Computed values

| Compound | Symmetry | Functional | Mean atomic volume [Å^3/atom] |
|---|---|---|---|
| CTe2Y3 | C2/c, #15 | r²SCAN+rVV10 | 24.8 |